Computed values

According to LDA, Mn2 P3 Tl1 [P-6m2] (at 9 GPa) has an electronic density of states near the Fermi level (within about 0.2 eV) of 0.675 states/eV per atom, a spin polarisation near the Fermi level of 47.13 % and a largest atomic spin magnetic moment of 1.168 μB.